Simulation summary

When an O atom (bonded to 1 Ga and 3 Zn; 3.15 Å from the defect) at an O vacancy (charge 0; the missing O was bonded to 1 In, 1 Ga and 1 Zn; nearest metals Zn at 2.2 Å, In at 2.2 Å, Ga at 2.6 Å, Zn at 3.2 Å and Zn at 3.3 Å) in a-InGaZnO4 at a low density of 5.53 g/cm³ is calculated with r²SCAN (remark: not checked against measurements; a learned potential made the glass; it may ionize in a larger cell; with the core hole its sign may differ), the initial-state O 1s binding-energy shift (relative to its element's mean in the defect-free film) is 0.81 eV and the initial-state O 1s binding-energy shift (relative to the same atom without the defect) is 0.25 eV.